Computed values

At the scalar-relativistic LDA level, a two-atom system of uncharged Ne and In in free space (lowest-lying state found, unrestricted orbitals) (remark: unlike r2SCAN's) shows a net number of unpaired spins (1 Å apart) of 1.
At the scalar-relativistic ωB97M-V level, a two-atom system of uncharged V and Xe in free space (lowest-lying state found, unrestricted orbitals) (remark: unlike r2SCAN's) shows a net number of unpaired spins (3 Å apart) of 3.
At the scalar-relativistic r2SCAN level, a two-atom system of uncharged Ar and Co in free space (lowest-lying state found, unrestricted orbitals) shows a net number of unpaired spins (0.5 Å apart) of 1, a net number of unpaired spins (0.6 Å apart) of 1, a net number of unpaired spins (0.7 Å apart) of 1, a net number of unpaired spins (0.8 Å apart) of 1, a net number of unpaired spins (0.9 Å apart) of 1 and a net number of unpaired spins (1 Å apart) of 1.
According to scalar-relativistic Hartree-Fock, a two-atom system of uncharged Re and Bi in free space (lowest-lying state found, unrestricted orbitals) (remark: unlike r2SCAN's) has a net number of unpaired spins (0.45 Å apart) of 2, a net number of unpaired spins (0.5 Å apart) of 0.00, a net number of unpaired spins (1.5 Å apart) of 6, a net number of unpaired spins (1.6 Å apart) of 6, a net number of unpaired spins (1.8 Å apart) of 4 and a net number of unpaired spins (2 Å apart) of 4.